Calculated properties

With LAK on r²SCAN geometries, we obtain for a Zn atom (bonded to 3 O and 1 H; to 4 O without the defect; 1.81 Å from the defect) at an O vacancy holding two H (charge +2; as one H on metal and a hydroxyl; the missing O was bonded to 1 In, 1 Ga and 1 Zn; nearest metals Ga at 1.6 Å, Zn at 2.0 Å, Zn at 3.0 Å, In at 3.0 Å and In at 3.6 Å) in amorphous InGaZnO4 of low density (5.24 g/cm³) (remark: such values missed their lab check; a learned potential made the glass) a quadrupole coupling C_Q of ⁶⁷Zn of 29.0 MHz.